Calculated properties

| Formula | System | Functional | Remark | Result |
|---|---|---|---|---|
| K–Sr pair (neutral atoms, isolated) | lowest electronic state found, relative to the separated-atom limit | scalar-relativistic MP2 | not checked against measurements | interaction energy (4 Å apart) 0.072 eV |
| H–Hg pair (neutral atoms, isolated) | lowest electronic state found, relative to the separated-atom limit | scalar-relativistic MP2 | not checked against measurements | interaction energy (0.7 Å apart) 45.06 eV; interaction energy (0.8 Å apart) 26.73 eV; interaction energy (0.9 Å apart) 15.96 eV; interaction energy (1 Å apart) 9.442 eV; interaction energy (1.1 Å apart) 5.437 eV; interaction energy (1.2 Å apart) 2.981 eV |